Simulation summary

Calculations on an O atom (bonded to 2 Ga and 1 Zn at 1.84 to 2.22 Å) in underdense amorphous InGaZnO4 of density 5.53 g/cm³ (undefected host, quenched structure no. 1) with r2SCAN (remark: such values missed their lab check; a learned potential made the glass) yield a NQCC C_Q for ¹⁷O of 4.97 MHz and an asymmetry parameter of the nuclear quadrupole interaction of 0.48. With HSE06 on r²SCAN geometries, we obtain for an O atom (bonded to 2 In, 1 Ga and 1 Zn; 2.53 Å from the defect) at an O vacancy (charge +2; the missing O was bonded to 2 In and 2 Zn; nearest metals Zn at 1.8 Å, Zn at 2.1 Å, In at 2.3 Å, In at 2.7 Å and Ga at 3.3 Å) in amorphous 2:1:1 indium-gallium-zinc oxide (remark: such values missed their lab check; a learned potential made the glass; includes a lasting rearrangement of the glass) a NQCC C_Q for ¹⁷O of -1.76 MHz. Calculations on an O atom (bonded to 2 In and 1 Zn; 2.70 Å from the defect) at an O vacancy (charge +2; the missing O was bonded to 2 In and 2 Zn; nearest metals In at 2.2 Å, In at 2.3 Å, Zn at 2.4 Å, Zn at 2.8 Å and Zn at 3.0 Å) in amorphous 3:1:1 indium-gallium-zinc oxide with LAK on r²SCAN geometries (remark: such values missed their lab check; a learned potential made the glass) yield a NQCC C_Q for ¹⁷O of -3.24 MHz. With r2SCAN, we obtain for an O atom (bonded to 3 Ga; 3.73 Å from the defect) at interstitial H (charge -1; as a hydroxyl; nearest metals Ga at 2.4 Å, Ga at 2.5 Å, Ga at 2.5 Å, Ga at 2.6 Å and Ga at 2.7 Å) in Ga2O3 in the amorphous state (remark: such values missed their lab check; a learned potential made the glass; metals trap two of the electrons, and in HSE06 such forms are almost never as stable as charge +1; includes a lasting rearrangement of the glass) a NQCC C_Q for ¹⁷O of 5.09 MHz and an asymmetry parameter of the nuclear quadrupole interaction of 0.67. With r2SCAN, we obtain for an O atom (bonded to 2 Ga and 2 Zn; to 2 Ga and 1 Zn without the defect; 3.41 Å from the defect) at an O vacancy holding two H (charge 0; as two H on metals; the missing O was bonded to 2 Ga and 1 Zn; nearest metals Zn at 1.9 Å, Ga at 1.9 Å, Ga at 2.1 Å, Ga at 3.0 Å and Ga at 3.1 Å) in amorphous In-Ga-Zn oxide (In:Ga:Zn = 1:1:4) (remark: such values missed their lab check; a learned potential made the glass; includes a lasting rearrangement of the glass) a NQCC C_Q for ¹⁷O of -3.50 MHz and an asymmetry parameter of the nuclear quadrupole interaction of 0.38. Calculations on an O atom (bonded to 3 In; 2.73 Å from the defect) at interstitial H (charge -1; as H on metal; nearest metals In at 1.9 Å, In at 2.0 Å, Ga at 2.8 Å, Ga at 3.0 Å and In at 3.1 Å) in amorphous 10:1:1 indium-gallium-zinc oxide with r2SCAN (remark: such values missed their lab check; a learned potential made the glass; usually not the lowest form at this charge) yield a NQCC C_Q for ¹⁷O of 4.87 MHz and an asymmetry parameter of the nuclear quadrupole interaction of 0.24. With r2SCAN, we obtain for an O atom (bonded to 2 Ga and 1 Zn; 3.23 Å from the defect) at an O vacancy holding one H (charge +1; as H on metal; the missing O was bonded to 1 In, 1 Ga and 1 Zn; nearest metals Ga at 1.9 Å, Zn at 2.3 Å, In at 2.6 Å, Zn at 3.0 Å and In at 3.5 Å) in amorphous 4:2:3 indium-gallium-zinc oxide (remark: such values missed their lab check; a learned potential made the glass) a NQCC C_Q for ¹⁷O of 4.52 MHz and an asymmetry parameter of the nuclear quadrupole interaction of 0.37. With r2SCAN, we obtain for an O atom (bonded to 3 In; 3.16 Å from the defect) at an O vacancy (charge 0; the missing O was bonded to 3 In; nearest metals In at 1.8 Å, In at 1.8 Å, In at 2.5 Å, In at 3.4 Å and In at 3.7 Å) in In2O3 in the amorphous state (remark: such values missed their lab check; a learned potential made the glass) a NQCC C_Q for ¹⁷O of 5.74 MHz and an asymmetry parameter of the nuclear quadrupole interaction of 0.28. With r2SCAN, we obtain for an O atom (bonded to 2 In, 1 Ga and 1 Zn; to 1 In, 1 Ga and 2 Zn without the defect; 2.58 Å from the defect) at an O vacancy holding one H (charge +1; as H on metal; the missing O was bonded to 2 In and 2 Zn; nearest metals In at 1.9 Å, Zn at 1.9 Å, In at 2.4 Å, Zn at 2.4 Å and Zn at 3.7 Å) in amorphous In-Ga-Zn oxide (In:Ga:Zn = 2:1:3) (remark: such values missed their lab check; a learned potential made the glass; the sign means little, as η is near 1) a NQCC C_Q for ¹⁷O of -3.58 MHz and an asymmetry parameter of the nuclear quadrupole interaction of 1. Calculations on an O atom (bonded to 3 In and 1 Zn at 2.01 to 2.23 Å) in amorphous 3:1:2 indium-gallium-zinc oxide (undefected host, quenched structure no. 4) with HSE06 on r²SCAN geometries (remark: such values missed their lab check; a learned potential made the glass) yield a NQCC C_Q for ¹⁷O of -1.73 MHz. Calculations on an O atom (bonded to 2 Ga and 1 Zn at 1.84 to 2.05 Å) in amorphous 1:2:1 indium-gallium-zinc oxide (undefected host, quenched structure no. 4) with r2SCAN (remark: such values missed their lab check; a learned potential made the glass) yield a NQCC C_Q for ¹⁷O of 5.09 MHz and an asymmetry parameter of the nuclear quadrupole interaction of 0.67. With LAK on r²SCAN geometries, we obtain for an O atom (bonded to 1 In and 3 Zn; 3.83 Å from the defect) at interstitial H (charge -1; as a hydroxyl; nearest metals Zn at 2.2 Å, Zn at 2.4 Å, Zn at 2.4 Å, Zn at 2.4 Å and Zn at 2.4 Å) in amorphous In-Zn oxide (In:Zn = 1:3) (remark: such values missed their lab check; a learned potential made the glass; it may ionize in a larger cell; metals trap two of the electrons, and in HSE06 such forms are almost never as stable as charge +1) a NQCC C_Q for ¹⁷O of -1.66 MHz. With HSE06 on r²SCAN geometries, we obtain for an O atom (bonded to 2 In, 1 Ga and 1 Zn; 3.09 Å from the defect) at an O vacancy (charge 0; the missing O was bonded to 3 In; nearest metals In at 1.8 Å, In at 1.9 Å, In at 2.5 Å, In at 3.2 Å and Zn at 3.5 Å) in amorphous 2:1:2 indium-gallium-zinc oxide (remark: such values missed their lab check; a learned potential made the glass) a NQCC C_Q for ¹⁷O of 2.99 MHz. Calculations on an O atom (bonded to 3 In; to 2 In and 1 Ga without the defect; 1.79 Å from the defect) at an O vacancy (charge +2; the missing O was bonded to 2 In and 1 Ga; nearest metals In at 2.0 Å, In at 2.4 Å, Ga at 2.6 Å, Ga at 3.0 Å and Ga at 3.4 Å) in amorphous 3:2:1 indium-gallium-zinc oxide with LAK on r²SCAN geometries (remark: such values missed their lab check; a learned potential made the glass) yield a NQCC C_Q for ¹⁷O of 3.40 MHz.